Q: What does DFT (PBEsol) give for V3Rh7 in C2/m?
A: The DOS within ~0.2 eV of E_F is 0.834 states/eV per atom, the isotropic shear modulus μ (Hill approximation) is 144.3 GPa, the Hill-averaged Young's modulus is 369.0 GPa, the VRH Poisson's ratio is 0.278, the longitudinal wave speed c_L in a polycrystal is 6.558 km s⁻¹ and the isotropic aggregate V_S is 3.635 km s⁻¹.

Q: What does r²SCAN+SOC give for the (10-10) face of Sr3AuIn3Ge2 in P-62m (19.6-Å-thick slab)?
A: The E_vac − E_F is 2.8 eV.

Task: estimate the DFT (PBEsol) result for Sr2HfTe4 in Pbam.
Answer: compression modulus 37 GPa

Task: estimate the DFT-LDA result for the (010) surface of Mn2GeO4 in Pbam (13.9 Å film) (remark: not the ground state).
Answer: DOS within ~0.2 eV of E_F 0.251 states/eV per atom, degree of spin polarisation around E_F 47.48 % and maximum local spin moment 4.335 Bohr magnetons

Task: estimate the vdW-DF-C09 result for Nb5Cu4Si4 in I4/m.
Answer: DOS within ~0.4 eV of E_F 0.343 states/eV per atom

Q: What does AM05 give for BaSrCuAsO in Pm (remark: doubtful: it includes the strain energy of another functional's geometry)?
A: The E_form is -1.4 eV/atom.

Q: What does r²SCAN+rVV10 give for the (10-11) surface of Ir4Ni in R-3m (4.6 Å film)?
A: The DOS within ~0.2 eV of E_F is 1.616 states/eV per atom.

Task: estimate the DFT (PBEsol) result for the (010) surface of HfAu5 in Cmmm (18.1 Å film).
Answer: DOS within ~0.2 eV of E_F 0.484 states/eV per atom

Task: estimate the PET-MAD-S 1.6+D3(BJ) (machine-learned potential) result for AlGaGe2S6 in P312.
Answer: isotropic shear modulus μ (Hill approximation) 21.12 GPa, Hill-averaged Young's modulus 54.06 GPa, highest Γ-point phonon frequency of the simulation cell 404.8 cm^-1, mixing energy relative to AlGeS3 and GaGeS3 in the P-31m structure 0.422 meV/atom and VRH Poisson's ratio 0.280

Q: What does r2SCAN meta-GGA give for the (100) face of stannite CuZn2InS4 (13.6-Å-thick slab)?
A: The calculated smallest direct gap is 1.616 eV.

Task: estimate the PET-OMat-S+D3(BJ) (machine-learned potential) result for a neutral As vacancy (site 4 of 5) in In4Ga2PAs5 in Pmm2 (24-atom cell, from the pure elements).
Answer: ΔE_f 1.9 eV

Q: What does HSE06 hybrid DFT give for the (010) face of Pb5S2SeTe2 in Imm2 (12.4-Å-thick slab)?
A: The calculated smallest direct gap is 1.637 eV.